Computed values

CuFe₂S₄ (R3m); r²SCAN; band gap pressure coefficient: 3.9 meV/GPa; calculated ∂E_g/∂(ln V): -0.42 eV; calculated logarithmic volume derivative of the minimum direct bandgap: -0.08 eV; logarithmic volume derivative of the magnetic moment: 1.16; bulk modulus −V(∂P/∂V): 107 GPa
rhombohedral double perovskite Ba₂BiO₆Sb; r²SCAN; band gap pressure coefficient: 18.4 meV/GPa; calculated ∂E_g/∂(ln V): -2.43 eV; calculated logarithmic volume derivative of the minimum direct bandgap: -3.73 eV; bulk modulus −V(∂P/∂V): 132 GPa
Cu₂HgS₂Se₂Si (Fmm2); r²SCAN; band gap pressure coefficient: 43.3 meV/GPa; calculated ∂E_g/∂(ln V): -3.08 eV; calculated logarithmic volume derivative of the minimum direct bandgap: -3.08 eV; bulk modulus −V(∂P/∂V): 71.2 GPa
BiO₈Sc₂Ta (Cmmm); r²SCAN; band gap pressure coefficient: 30.9 meV/GPa; calculated ∂E_g/∂(ln V): -5.62 eV; calculated logarithmic volume derivative of the minimum direct bandgap: -5.62 eV; bulk modulus −V(∂P/∂V): 182 GPa
Ca₂O₆RuSc (P2₁/c); r²SCAN; band gap pressure coefficient: -5.1 meV/GPa; calculated ∂E_g/∂(ln V): 0.86 eV; calculated logarithmic volume derivative of the minimum direct bandgap: 0.70 eV; logarithmic volume derivative of the magnetic moment: 0.12; bulk modulus −V(∂P/∂V): 169 GPa
CaAu2O4 (I41/a); r²SCAN; band gap pressure coefficient: 16.1 meV/GPa; calculated ∂E_g/∂(ln V): -1.82 eV; calculated logarithmic volume derivative of the minimum direct bandgap: -1.71 eV; bulk modulus −V(∂P/∂V): 113 GPa
C₇H₈CuIN₂O₂ (P1̄); r2SCAN+rVV10; band gap pressure coefficient: -58.7 meV/GPa; calculated ∂E_g/∂(ln V): 0.88 eV; calculated logarithmic volume derivative of the minimum direct bandgap: 0.87 eV; bulk modulus −V(∂P/∂V): 15.0 GPa
Se₄Te (Cc); r2SCAN+rVV10; band gap pressure coefficient: -80.5 meV/GPa; calculated ∂E_g/∂(ln V): 0.82 eV; calculated logarithmic volume derivative of the minimum direct bandgap: 0.02 eV; bulk modulus −V(∂P/∂V): 10.1 GPa
BiHfO₆Sb (P3̄1c); r²SCAN; band gap pressure coefficient: -8.6 meV/GPa; calculated ∂E_g/∂(ln V): 1.16 eV; calculated logarithmic volume derivative of the minimum direct bandgap: 1.16 eV; bulk modulus −V(∂P/∂V): 136 GPa
CrMn₃O₂₄P₆Sn₂ (P1); r2SCAN+U; band gap pressure coefficient: 6.2 meV/GPa; calculated ∂E_g/∂(ln V): -0.85 eV; calculated logarithmic volume derivative of the minimum direct bandgap: -0.71 eV; logarithmic volume derivative of the magnetic moment: 0.09; bulk modulus −V(∂P/∂V): 137 GPa
BrSe₂Tl₅ (I4/mcm); r2SCAN+rVV10; band gap pressure coefficient: -132 meV/GPa; calculated ∂E_g/∂(ln V): 3.65 eV; calculated logarithmic volume derivative of the minimum direct bandgap: 3.65 eV; bulk modulus −V(∂P/∂V): 27.6 GPa
La2Ni2O5 (P42/m); r2SCAN+U; band gap pressure coefficient: 12.1 meV/GPa; calculated ∂E_g/∂(ln V): -1.76 eV; calculated logarithmic volume derivative of the minimum direct bandgap: -1.79 eV; bulk modulus −V(∂P/∂V): 146 GPa
BaVSbO6 (P-31c); r²SCAN; band gap pressure coefficient: -2.8 meV/GPa; calculated ∂E_g/∂(ln V): 0.24 eV; calculated logarithmic volume derivative of the minimum direct bandgap: 0.24 eV; bulk modulus −V(∂P/∂V): 88.4 GPa
F₃InSn (P2₁/m); r2SCAN+rVV10; band gap pressure coefficient: -458 meV/GPa; calculated ∂E_g/∂(ln V): 7.38 eV; bulk modulus −V(∂P/∂V): 16.1 GPa
AlNi₂SbTi₂ (I4̄2d); r²SCAN; band gap pressure coefficient: 6.0 meV/GPa; calculated ∂E_g/∂(ln V): -0.84 eV; calculated logarithmic volume derivative of the minimum direct bandgap: -0.92 eV; bulk modulus −V(∂P/∂V): 139 GPa
gasparite-(La) (AsLaO₄); r²SCAN; band gap pressure coefficient: 37.7 meV/GPa; calculated ∂E_g/∂(ln V): -3.98 eV; calculated logarithmic volume derivative of the minimum direct bandgap: -4.89 eV; bulk modulus −V(∂P/∂V): 106 GPa
AsSe₄Y (P1̄); r2SCAN+rVV10; band gap pressure coefficient: -129 meV/GPa; calculated ∂E_g/∂(ln V): 2.40 eV; calculated logarithmic volume derivative of the minimum direct bandgap: 2.52 eV; bulk modulus −V(∂P/∂V): 18.6 GPa
Be2GeSiP4 (I-4); r²SCAN; band gap pressure coefficient: -18.3 meV/GPa; calculated ∂E_g/∂(ln V): 1.75 eV; calculated logarithmic volume derivative of the minimum direct bandgap: 2.42 eV; bulk modulus −V(∂P/∂V): 95.4 GPa
Cu₁₀Fe₄S₂₀Sn₅Zn (I4̄2m); r²SCAN; band gap pressure coefficient: 18.4 meV/GPa; calculated ∂E_g/∂(ln V): -1.41 eV; logarithmic volume derivative of the magnetic moment: 0.18; bulk modulus −V(∂P/∂V): 76.6 GPa
FeSSe (Pmn2₁); r²SCAN; band gap pressure coefficient: 6.9 meV/GPa; calculated ∂E_g/∂(ln V): -0.95 eV; calculated logarithmic volume derivative of the minimum direct bandgap: -1.24 eV; bulk modulus −V(∂P/∂V): 138 GPa
CrLaO₆Te (P3̄1c); r2SCAN+U; band gap pressure coefficient: 17.9 meV/GPa; calculated ∂E_g/∂(ln V): -2.57 eV; calculated logarithmic volume derivative of the minimum direct bandgap: -2.70 eV; logarithmic volume derivative of the magnetic moment: 0.13; bulk modulus −V(∂P/∂V): 143 GPa
CuLaSSe (P2₁/c); r²SCAN; band gap pressure coefficient: -18.6 meV/GPa; calculated ∂E_g/∂(ln V): 1.23 eV; calculated logarithmic volume derivative of the minimum direct bandgap: 1.23 eV; bulk modulus −V(∂P/∂V): 66.0 GPa
C₁₄H₁₀N₄ (P1̄); r2SCAN+rVV10; band gap pressure coefficient: -84.1 meV/GPa; calculated ∂E_g/∂(ln V): 1.18 eV; calculated logarithmic volume derivative of the minimum direct bandgap: 0.84 eV; bulk modulus −V(∂P/∂V): 14.0 GPa
C₂₂H₂₄N₄O₄Zn (P1̄); r2SCAN+rVV10; band gap pressure coefficient: -94.4 meV/GPa; calculated ∂E_g/∂(ln V): 1.06 eV; calculated logarithmic volume derivative of the minimum direct bandgap: 0.94 eV; bulk modulus −V(∂P/∂V): 11.3 GPa
AlInSe₃TeZn (P1); r2SCAN+rVV10; band gap pressure coefficient: 17.6 meV/GPa; calculated ∂E_g/∂(ln V): -0.71 eV; calculated logarithmic volume derivative of the minimum direct bandgap: -0.71 eV; bulk modulus −V(∂P/∂V): 40.3 GPa
Li₂O₁₃Ti₆ (C2/m); r²SCAN; band gap pressure coefficient: 22.4 meV/GPa; calculated ∂E_g/∂(ln V): -3.09 eV; calculated logarithmic volume derivative of the minimum direct bandgap: -2.93 eV; bulk modulus −V(∂P/∂V): 138 GPa
Dy3GaS6 (Cmc21); r²SCAN (remark: 4f levels left out); band gap pressure coefficient: -34.8 meV/GPa; calculated ∂E_g/∂(ln V): 2.47 eV; calculated logarithmic volume derivative of the minimum direct bandgap: 2.43 eV; bulk modulus −V(∂P/∂V): 71.0 GPa
pyrochlore Nd₂O₇Tc₂; r²SCAN (remark: 4f levels left out; 4f moments left out); band gap pressure coefficient: -6.3 meV/GPa; calculated ∂E_g/∂(ln V): 1.25 eV; calculated logarithmic volume derivative of the minimum direct bandgap: 1.55 eV; logarithmic volume derivative of the magnetic moment: 0.25; bulk modulus −V(∂P/∂V): 197 GPa
InO₄Ta (Cmmm); r²SCAN; band gap pressure coefficient: 13.1 meV/GPa; calculated ∂E_g/∂(ln V): -2.46 eV; calculated logarithmic volume derivative of the minimum direct bandgap: -2.46 eV; bulk modulus −V(∂P/∂V): 188 GPa [measured: InO4Ta (wolframite, P2/c): bulk modulus 179 GPa]
K7CaLu2B15O30 (R32); r²SCAN; band gap pressure coefficient: 5.9 meV/GPa; calculated ∂E_g/∂(ln V): -0.27 eV; bulk modulus −V(∂P/∂V): 46.6 GPa
YCuZnP2 (P3m1); r²SCAN; band gap pressure coefficient: -24.0 meV/GPa; calculated ∂E_g/∂(ln V): 2.37 eV; calculated logarithmic volume derivative of the minimum direct bandgap: 1.31 eV; bulk modulus −V(∂P/∂V): 98.8 GPa
C6H6IKO4S (P21/c); r2SCAN+rVV10; band gap pressure coefficient: -54.7 meV/GPa; calculated ∂E_g/∂(ln V): 0.67 eV; calculated logarithmic volume derivative of the minimum direct bandgap: 0.65 eV; bulk modulus −V(∂P/∂V): 12.2 GPa